Computed values

| Crystal | System | Theory | net atomic charge of barium from intrinsic atomic orbitals [e] | net IAO partial charge on the bound malonate [e] | Mean IAO partial charge on the H₂O ligands [e] | IAO partial charge of the most positively charged hydrogen atom [e] |
|---|---|---|---|---|---|---|
| [Ba(C3H3O4)(H2O)8]⁺(aq) | capped square antiprismatic, singlet, ligand bound by 1 carboxyl O, protonated at carboxyl O; ligand, in any protonation state: malonate | ωB97M-V/SMD//B3LYP-D4 with no outer waters | 1.82 | -0.88 | 0.01 | 0.423 |